According to PET-MAD-S 1.6 (machine-learned potential), a neutral Au-on-Zn antisite in Y4Au3Zn [P4/mmm] (32-atom cell, from the pure elements) has a formation energy of -1.04 eV.